Simulation summary

Compound; Functional; Remark; Result
tin adatom on platinum (111); r2SCAN+rVV10; "this method missed its lab check on barriers; the program warned about an electronic state"; hopping diffusion barrier in the easiest direction 0.190 eV
single W adatom on Ta(110) with Zn in a quarter of its top layer; PBEsol; "not checked against measurements; the added element's arrangement is assumed"; "hopping diffusion barrier in the easiest direction 1.354 eV; barrier for exchange with a surface atom 0.982 eV"
Ge monomer on bare RuAl(110); rev-vdW-DF2; the same calculation in r2SCAN+rVV10 missed its lab check on barriers; "hopping diffusion barrier in the easiest direction 0.945 eV; hopping diffusion barrier in the second easiest direction 0.955 eV"
germanium adatom on copper (110); RPBE; the same calculation in r2SCAN+rVV10 missed its lab check on barriers; "hopping diffusion barrier in the easiest direction 0.270 eV; hopping diffusion barrier in the second easiest direction 1.185 eV; barrier for exchange with a surface atom 0.327 eV"